Zr2Zn intermetallic (space group I4/mmm, No. 139), (100) surface plane | r2SCAN | E_surf 1.86 J m⁻²
Zr6CO (space group R32, No. 155), (0001) surface plane | r2SCAN | E_surf 1.80 J m⁻²
ordered CdSe0.8S0.2 (space group R3m, No. 160), (11-20) surface plane | r2SCAN | E_surf 0.37 J m⁻²
La12Ag3CuGe4S28 (space group P3, No. 143), (01-11) surface plane | r2SCAN (remark: perhaps lowered by a distortion) | E_surf 0.71 J m⁻²
BaCuTe2 (space group P4/nmm), (113) surface | r2SCAN+rVV10 | E_surf 0.47 J m⁻²
W3Re intermetallic (space group Fm-3m, No. 225), (331) surface plane | PBEsol | E_surf 3.67 J m⁻²
lithium yttrium iodide (LiYI4) (space group P2/m, No. 10), (001) surface plane | r2SCAN | E_surf 0.02 J m⁻²
magnesium rhodium silicide (Mg2Rh3Si) (space group Cmmm, No. 65), (001) surface plane | r2SCAN | E_surf 1.96 J m⁻²